Simulation summary

With PBEsol (partly with r2SCAN force constants) + T-matrix and Boltzmann transport, we obtain for a substitutional Se dopant (SeGe) in germanium (neutral, 1e20 defects/cm³) (remark: the same calculation in r2SCAN missed its lab check; rough, as its electronic state depends on the k-points; the host's gap nearly or wholly closes in this functional; the force constants are rough) a lattice thermal conductivity at 200 K of 45.6 W/(m K), a lattice thermal conductivity at 400 K of 25.3 W/(m K) and a lattice thermal conductivity at 600 K of 17.3 W/(m K).